Al$_4$As$_3$Sb [R3m, rhombohedral] was studied in hybrid DFT (HSE06), where its m$_e$* equals 0.32 mₑ. Ge$_3$Pb$_2$Si$_3$ [Cm, monoclinic] was studied in SG4 (remark: doubtful: it includes the strain energy of another functional's geometry), where its formation enthalpy equals 0.3 eV atom⁻¹. Within hybrid DFT (HSE06), Ag$_6$Si (silver silicide) [C2/m, monoclinic] is found to have a mean density of states in a window of roughly ±0.2 eV centred on E$_F$ of 0.212 states/eV per atom. Within PET-OMat-S (machine-learned potential), SrAl$_2$S$_4$ (strontium aluminum sulfide) [I422, tetragonal] (-0.8% (110) biaxial strain) is found to have a lowest ω$_{opt}$(Γ) (< 0 if imaginary) of 54.00 cm^-1. Ag$_2$BaSe$_4$Si [I-42m, tetragonal] (under biaxial strain of +1.5% in the (001) plane, other dimensions fixed) was studied in DFT (r2SCAN) (remark: without LO-TO splitting), where its highest optical phonon frequency at Γ equals 398 cm^-1. Within hybrid DFT (HSE06), Al$_6$As$_5$Sb [Cm, monoclinic] is found to have a theoretical band gap of 0.6 eV. Rb$_2$SrCdCl$_6$ (rubidium strontium cadmium chloride) [Fm-3m, cubic] was studied in optB88-vdW, where its bulk modulus B equals 29 GPa. Within DFT (r2SCAN), Ge$_7$Si [R3m, rhombohedral] is found to have a volume of 22 Å³ per atom.